We ran r²SCAN on Y3Cu4Ge4 (Immm) and found that its volume is 17.5 A^3/atom.